Simulation summary

AlTi3 (space group Pmmn, orthorhombic) | DFT (LDA) | density of states within about 0.2 eV of the Fermi energy 0.944 states/eV per atom | energy per atom referenced to the P63/mmc structure 20.11 meV/atom
Ni3ZnSi2 (space group P6/mmm) | DFT (LDA) | density of states within about 0.2 eV of the Fermi energy 0.445 states/eV per atom